Simulation summary

Formula & System & Functional & Remark & Result \\
\hline
hydroxylated anatase TiO2(001), with 4.7 terminal OH per nm² & O atom (in ClMoO2; bonded to Mo; accepting an H bond from O) of the adsorbed product of the step O-H* + MoO2Cl2 → O-MoO2Cl* + HCl, coverage 0.78 per nm² & r2SCAN ΔSCF on r2SCAN+rVV10 geometries & its lab check passed, but had no case like this; the real surface's full reconstruction is left out; the product may have lower forms & O 1s core ionization energy (relative to the vacuum level of the surface with no adsorbate, calibrated using one experimental peak) 537.01 eV; ΔE$_B$(O 1s) relative to the substrate line 1.36 eV; initial-state contribution to the O 1s core-level shift relative to the substrate peak 1.05 eV; final-state (screening) contribution to the O 1s binding energy shift from the substrate line 0.31 eV \\
(2×2)-O_hcp/Ru(0001) at θ_O = 0.25 & O atom (bonded to H and C, and to Ru of the surface; donating an H bond to O) of intact adsorbed iPrOH, at a coverage of 0.99/nm² & r2SCAN ΔSCF on r2SCAN+rVV10 geometries & - & E$_B$(O 1s) (E$_F$ = 0, calibrated to one experimental line) 532.94 eV \\
amorphous SiO$_2$ with 4.1 OH groups/nm² & surface O atom (bonded to Si, and to Si of the adsorbate; 0.4 Å below the adsorbate-free surface's top heavy atom) beside the adsorbed product of the step O-H* + SiH2I2 → O-SiH2I* + HI, at a coverage of 0.69/nm² & r2SCAN ΔSCF on r2SCAN+rVV10 geometries & its lab check passed, but had no case like this; one small patch, and a learned potential made the glass; the surface is metastable, as it has a lower form; the product may have lower forms & O 1s core ionization energy (relative to the vacuum level of the surface with no adsorbate, calibrated using one experimental peak) 538.29 eV; ΔE$_B$(O 1s) relative to the substrate line 0.08 eV; initial-state contribution to the O 1s core-level shift relative to the substrate peak 0.10 eV; final-state (screening) contribution to the O 1s binding energy shift from the substrate line -0.02 eV \\
bare amorphous InGaZnO$_4$ substrate & surface O atom (bonded to 2 Ga, and to Al of the adsorbate; 0.4 Å below the adsorbate-free surface's top heavy atom) beside intact adsorbed AlMe2(OiPr), at a coverage of 0.86/nm² & PBEsol ΔSCF on r2SCAN+rVV10 geometries & its lab check passed, but had no case like this; one small patch, and a learned potential made the glass & O 1s core ionization energy (relative to the vacuum level of the surface with no adsorbate, calibrated using one experimental peak) 537.20 eV; ΔE$_B$(O 1s) relative to the substrate line 1.11 eV \\